| Formula | Space group | System | Method | Density of states within about 0.4 eV of the Fermi energy [states/eV per atom] |
|---|---|---|---|---|
| Ag5Cu4 | I4/mmm | Ni at the Cu position (Ni_Cu) (8-fold site), 12.5% Ni | mBEEF | 0.324 |